First-principles data

Formula, Symmetry, Theory, Elastic constant C13 [GPa], Elastic constant C33 [GPa], Elastic constant C44 [GPa], Drude plasma energy (mean over directions) [eV], Drude plasma energy (in the basal plane) [eV], Drude plasma energy (along c) [eV]
ZrZn2Si, P4/mmm, PBEsol, 76.05, 185.7, 77.37, 5.908, 6.197, 5.284